Simulation summary

Q: What does HISS give for interstitial C in beta-Ga2O3 (C2/m) (net spin 0 μB at charge +2 and 1 μB at charge +1) (remark: one charge is never the lowest (negative U); such values missed their lab check)?
A: The relaxation energy in charge state +2, from the equilibrium geometry of charge state +1 is 1.57 eV, the electron–phonon coupling strength (Huang–Rhys factor) in charge state +2, from the geometry of charge state +1 is 33, the effective vibrational quantum ħΩ at charge +2 along the generalized coordinate Q between charge states +2 and +1 is 43 meV and the effective vibrational quantum ħΩ at charge +1 along the generalized coordinate Q between charge states +2 and +1 is 44 meV.

Q: What does r²SCAN+rVV10 give for a free-standing (001) film of 2 cation layers cut from tetragonal (P42/nmc) Hf0.5Zr0.5O2 (indexed on a 3.6 × 3.6 × 5.2 Å cell, Hf and Zr in alternate planes, with 2 H2O taken up on each face per 26 Å² cell) (remark: not checked against measurements; the film left that phase as it relaxed, and what it became depends on the search)?
A: The bond length averaged over cation layer 1 as counted from each of the two surfaces is 2.173 Å.

Q: What does RPBE//rev-vdW-DF2 give for Al(CH3CH(CH2)CH3)(Cp)* → Al(Cp)* + CH3CH(CH2)CH3* on Al/Rh-terminated RhAl(110) (remark: this method puts whole depositions too far uphill)?
A: The reaction energy at infinite separation of the adsorbed species is -0.33 eV.

Task: estimate the rev-vdW-DF2 result for Mo(CO)6 adsorbed on Si-terminated hexagonal MoSi2(10-11).
Answer: adsorption-induced change in zero-point energy 0.02 eV, Bader charge on the adsorbate (net) -0.07 e, work function change upon adsorption at one adsorbate per 1.78 nm² -0.03 eV and highest unscaled harmonic adsorbate frequency ω_max 2098 cm-1

Q: What does transition-state theory on ωB97M-V//PBE0-D3(BJ) give for the gas-phase reaction Mo(OMe)5 → MoH(OMe)4 + HCHO (remark: not checked against measurements; the saddle lies below the separated products)?
A: The log10 of the high-pressure-limit rate constant in s⁻¹ at 200 °C is -7.4, the log10 of the high-pressure-limit rate constant in s⁻¹ at 300 °C is -3.8 and the log10 of the high-pressure-limit rate constant in s⁻¹ at 400 °C is -1.3.

Task: estimate the RPBE on r²SCAN geometries result for substitutional La on the W site in amorphous W2N (unweighted average over sites) (remark: not checked against measurements; a learned potential made the glass).
Answer: energy of substitution with La and W chemical potentials taken from the bulk elements 1.87 eV

Task: estimate the transition-state theory on r²SCAN+rVV10 result for the reaction O-H* + Ru(tmm)(CO)3 → O-Ru(CO)3(tmm·H)* (Ru(tmm)(CO)3 = tricarbonyl(trimethylenemethane)ruthenium) at a full inhibitor layer of trimethoxy(phenyl)silane (bound by SiPh(OMe)3 + H* → SiC8H11O2* + CH4O; 2.1 per nm²) on amorphous SiO2 surface with an OH density of 4.1 nm⁻² (cell footprint 1.45 nm², gas pressure set to 10 Pa) (remark: not checked against measurements; one patch of a glass that a learned potential made; the product can fall back, so it assumes a further step that takes 1 s; the slab has a lower form; with estimated vibrations).
Answer: log₁₀ of the net reaction rate per surface site (s⁻¹) at 150 °C, side reactions ignored -15.2, log₁₀ of the net reaction rate per surface site (s⁻¹) at 250 °C, side reactions ignored -15.0 and log₁₀ of the net reaction rate per surface site (s⁻¹) at 350 °C, side reactions ignored -14.9

Task: estimate the a collision-limit estimate on ωB97M-V//PBE0-D3(BJ) result for the gas-phase reaction Y(hmds)3 → Y(hmds)2 + hmds (hmds: bis(trimethylsilyl)amido) (remark: not checked against measurements; the functionals disagree widely).
Answer: log10 of an upper bound on the high-pressure rate constant in s⁻¹ at 200 °C -33.8, log10 of an upper bound on the high-pressure rate constant in s⁻¹ at 300 °C -23.9 and log10 of an upper bound on the high-pressure rate constant in s⁻¹ at 400 °C -16.9

Q: What does r²SCAN + Boltzmann transport with a constant relaxation time give for tetragonal LaNi2Sn2 (P4/nmm, no. 129) (after r2SCAN structural relaxation) (remark: this method missed its lab check on Hall coefficients for a constant mean free path)?
A: The ordinary low-field Hall coefficient RH for B ∥ a at 295 K (negative for electrons) is 2.88 ×10⁻¹⁰ m³/C, the weak-field ordinary Hall constant at 295 K for a c-axis field (positive if hole-like) is -1.17 ×10⁻¹⁰ m³/C and the ordinary Hall coefficient R0 in the weak-field limit at 295 K, averaged over directions (negative for electron-like carriers) is 1.53 ×10⁻¹⁰ m³/C.

Q: What does rev-vdW-DF2 give for CH3C(CH)OH adsorbed on Ir(111) (remark: this method missed its lab check; some starts fell apart, so it may be short-lived)?
A: The formation energy relative to CH4(g), H2O(g) and H2(g) is 2.22 eV.

Task: estimate the HSE06 on r²SCAN+rVV10 geometries result for the antipolar Pbca phase of ZrO2 with 6.25% Ge substitution on the cation sublattice (coherent with the (111) plane of the polar phase at +3% biaxial strain, in its own most stable orientation, one SQS supercell (Zr30Ge2O64)) (remark: not checked against measurements).
Answer: E_rel (reference: monoclinic film) 98.2 meV per formula unit

Task: estimate the PBEsol result for the band of the twist of NH2 bonded to two Si (mixed with the Mo-N stretch of N bonded to Mo and Si; the higher in wavenumber of 2 such; one mode per cell) at the reacting site after the step N-H* + MoF6 → N-MoF5* + HF on β-phase Si3N4 (0001) surface with areal densities of 6.0 NH2/nm² and 6.0 NH/nm² (in-plane cell area of 1.5 nm²) (remark: not checked against measurements; the product may have lower forms).
Answer: IIR per cell (E ⊥ surface) 23 km/mol

Task: estimate the r²SCAN+rVV10 result for the etch step HBr(g) → Br (on 1 Ti) + H (on 1 C) (HBr breaking its H-Br bond) on bare TiC(100) surface (surface area of 1.21 nm² per cell).
Answer: ZPVE correction to ΔE_rxn (product relative to separated reactants) 0.06 eV

Task: estimate the r²SCAN+rVV10 result for the reaction Hf-O + H2O → Hf-OH + H-O of one molecule with one Hf-O bond in amorphous HfO2 (at one 2.08 Å bond picked for a low transition state, with the attacked Hf bonded to 6 O, and the leaving O to 3 Hf at angles of 106° and 147° to the bond) (remark: a learned potential made the glass; other bonds change too; the attacked bond doesn't fully break).
Answer: ZPE of the transition state minus that of the free gas and the empty glass 0.03 eV and ZPVE contribution to the reaction energy ΔEr (w.r.t. the gas-phase reactant and guest-free glass) 0.13 eV

Q: What does RPBE//rev-vdW-DF2 give for the reaction SiCl3CH3* → SiCl2CH3* + Cl* on Ru/Si-terminated CsCl-type RuSi(110) (remark: not checked against measurements)?
A: The reaction energy at infinite separation of the adsorbed species is -0.51 eV.

Task: estimate the PBEsol result for Zr substituting for C in 4H-silicon carbide (P6_3mc, no. 186) (4H crystal, defect of charge +1 and spin 2S = 1, Zr sitting off the k-type C lattice site) (remark: from a small supercell, whose images affect the defect strongly).
Answer: on-site force constant of Zr along the softest direction 16.3 eV/Å², on-site force constant of Zr along the intermediate principal axis 19.7 eV/Å² and on-site force constant of Zr along the stiffest direction 37.0 eV/Å²

Task: estimate the LAK ΔSCF on r²SCAN geometries result for the nearest metal to an H on metal at an O vacancy holding two H (charge 0) in low-density amorphous InGaZnO4 (4.75 g/cm³) (remark: not checked against measurements; a learned potential made the glass).
Answer: avg. ΔBE(Ga 2p) (6 Ga sites, vs. mean Ga BE of the defect-free film) -0.02 eV, lower end of the range of Ga 2p binding-energy shifts ΔEb at 6 Ga sites (zero at the Ga mean of the film without defects) -0.22 eV, Ga 2p core-level binding energy shift relative to the Ga average in the defect-free film (maximum over 6 sites where the atom is Ga) 0.29 eV, 1σ width of the Ga 2p core-level shift (CLS) distribution for the 6 sites where that species is Ga 0.20 eV, avg. ΔBE(In 3d) (5 In sites, vs. mean In BE of the defect-free film) 0.11 eV and lower end of the range of In 3d binding-energy shifts ΔEb at 5 In sites (zero at the In mean of the film without defects) -0.12 eV

Task: estimate the B2GP-PLYP-D3(BJ)//ωB97X-D3(BJ) result for the gas-phase dissociative electron attachment e⁻ + TiCpBr → TiCp + Br⁻ (remark: not checked against measurements; a ground state's spin is unsure).
Answer: thermodynamic threshold (T = 0 K) 1.67 eV

Q: What does ωB97X-D3(BJ) give for the gas-phase reaction WCl5 + HOSiH2OSiH2OH → W(OSiH2OSiH2OH)Cl4 + HCl (path: proton relay through the neighboring OH; second reactant: a molecular model of a pair of neighbouring silanols; surface modeled: silica)?
A: The activation entropy at 298 K and 1 bar relative to the separated reactants on the doublet surface is -219.3 J/(mol K) and the change in zero-point energy on going from the free reactants to the doublet transition state is 5.0 kJ mol⁻¹.

Q: What does ωB97X-D3(BJ) give for gaseous ZrPhCl3⁻ (doublet, anion of: trichloro(phenyl)zirconium)?
A: The lowest Hirshfeld spin population among the chlorine atoms is 0.03 and the maximum Hirshfeld atomic spin population for Cl is 0.04.

Q: What does ωB97M-V//PBE0-D3(BJ) give for the gas-phase reaction AlF3 + H2S → AlF2(SH) + HF (remark: not checked against measurements; the saddle lies below the separated products; the barrier from the reactants' complex may be much higher)?
A: The enthalpy of activation, ΔH‡, at T = 298 K for a single step, with separated reactants as the zero of enthalpy is 0.4 kJ mol⁻¹, the Gibbs free energy of activation at 298 K and 1 bar (one step, relative to separated reactants) is 42 kJ mol⁻¹, the Gibbs free energy of activation at 500 K and 1 bar (one step, relative to separated reactants) is 70 kJ mol⁻¹ and the Gibbs free energy of activation at 700 K and 1 bar (one step, relative to separated reactants) is 98 kJ mol⁻¹.

Task: estimate the HSE06 result for Sn on Si's site next to a vacancy of Si in diamond cubic Si (Fd-3m) (charge -1, spin 1/2, about C2h symmetry, nucleus: Si with 4 Si at 2.35 to 2.36 Å, 3.89 Å from the atom with the most spin, mean of 4 alike) (remark: sensitive to the k-mesh; the isotropic part lacks core polarization).
Answer: isotropic part of the ²⁹Si hyperfine tensor -9.12 MHz and ²⁹Si dipolar hyperfine coupling T (A∥ = a_iso + 2T) -2.24 MHz

Q: What does transition-state theory on rev-vdW-DF2//r²SCAN+rVV10 give for the reaction O-H* + PH3 → O-PH2* + H2 on amorphous Al2O3 surface with an OH density of 7.2 nm⁻² (cell footprint 1.11 nm², gas pressure set to 10 Pa) (remark: this method missed its lab check on sticking probabilities; includes a surface proton's move; one patch of a glass that a learned potential made; other bonds change too; the slab has a lower form)?
A: The activation energy of the reaction from the adsorbed state, from the local Arrhenius slope at 250 °C is 2.19 eV and the decadic logarithm of the rate coefficient in s⁻¹ for reaction out of the adsorbed state at 250 °C is -10.2.

Q: What does r²SCAN+rVV10//rev-vdW-DF2 give for the MoO2(C2H5)Br/Mo(110) adsorption system (remark: the same calculation in rev-vdW-DF2 missed its lab check)?
A: The reaction energy of formation from solid molybdenum and the gases HBr, CH4, H2O and H2 is -3.58 eV.

Q: What does DD-PBE0 give for amorphous In_5Ge_1O_x (remark: a learned potential made the glass; not checked against measurements)?
A: The optical dielectric constant is 3.85.

Q: What does r²SCAN+rVV10//rev-vdW-DF2 give for the decomposition of surface-bound C2H4 to 2 surface-bound CH2 fragments on the Ru(10-11) facet (remark: the same calculation in rev-vdW-DF2 missed its lab check)?
A: The Ea from the adsorbed reactant is 0.87 eV and the transition-state energy relative to the gas-phase reactant is -1.04 eV.

Q: What does PBEsol give for diffusion of interstitial Mn in diamond (carbon) (path: the lowest for long-range travel, charge 0) (remark: a change of spin could lower the barrier; the same calculation in r2SCAN missed its lab check)?
A: The ΔVm (> 0 if the migration barrier rises under compression) is 1.3 Å3, the dE_m/dε for in-plane biaxial strain, (001) plane (ε > 0 in tension) is -63 meV/%, the smallest signed change in migration barrier per unit tensile strain over all orientations, uniaxial stress along [110] is -197 meV/% and the maximum strain derivative of the migration barrier over orientations, uniaxial stress along [110] (tensile strain positive) is 134 meV/%.

Task: estimate the r²SCAN+rVV10 result for polar o-Hf0.5Zr0.5O2 with 6.25% of the cations replaced by Sc and 1.56% of the O sites left vacant as compensation ((001) film, +1% biaxial strain, Hf15Zr15Sc2O63 SQS cell, single domain, axis 1 = long axis, axis 3 ∥ P (fluorite reference)) (remark: not checked against measurements).
Answer: e33 -1.61 C m⁻², e31 -1.85 C m⁻², e32 -1.58 C m⁻², e15 -0.33 C m⁻² and e24 0.59 C m⁻²

Task: estimate the HSE06-D3//r²SCAN+rVV10 result for Ta(NMe2)5 adsorbed on AlN(0001), with NH2 on three in four of the top Al atoms and NH3 on the rest (coverage 1.00 × 10¹⁴ cm⁻², molecular state) (remark: not checked against measurements; the slab has an unscreened polarization field).
Answer: E_slab+ads − E_slab − E_ads,free -0.88 eV

Q: What does PBE0-D3(BJ)//ωB97X-D3(BJ) give for gaseous RuO(dmbd)(CO)2 (dmbd: 2,3-dimethylbutadiene)?
A: The singlet–triplet energy difference (triplet minus singlet) is 12.8 kJ mol⁻¹.

Q: What does scalar-relativistic LDA give for a pair of neutral Ti and La atoms in vacuum (lowest-lying state found, measured from the free-atom dissociation limit) (remark: not checked against measurements)?
A: The energy relative to the separated atoms at R = 1.3 Å is 39.42 eV, the energy relative to the separated atoms at R = 1.4 Å is 24.00 eV, the energy relative to the separated atoms at R = 1.5 Å is 13.85 eV, the energy relative to the separated atoms at R = 1.6 Å is 6.973 eV, the energy relative to the separated atoms at R = 1.8 Å is -0.452 eV and the energy relative to the separated atoms at R = 2 Å is -3.070 eV.

Q: What does rev-vdW-DF2 give for an ordered monolayer of the carboxylic acid C19H38O2 (R-COOH → RCOO* + H*, R = octadecyl, H* on a surface anion) on anatase-type TiO2 with a clean exposed (101) plane (3.45 × 10¹⁴ molecules/cm², 2 per cell)?
A: The N_gauche in the tails is 0 per cell, the ⟨N_bonds⟩ (molecule–surface) is 1.5 per molecule and the average O–Ti bond length (molecule–surface) is 2.03 Å.